Computed values

Q: What does r²SCAN+rVV10 give for C14H14CoN2O8 (P-1)?
A: The mean phonon frequency (N) is 852 cm-1, the mean phonon frequency (H) is 1675 cm-1, the mean phonon frequency (Co) is 205 cm-1, the mean phonon frequency (C) is 875 cm-1 and the mean phonon frequency (O) is 463 cm-1.